First-principles data

| compound | space group | system | theory | density of states within about 0.4 eV of the Fermi level [states/eV per atom] |
|---|---|---|---|---|
| Ge2Si5C | P3m1 | Ga-for-Si substitution (Ga_Si) (site 3 of 5), dopant: Ga, 5% | HSE06 | 0.068 |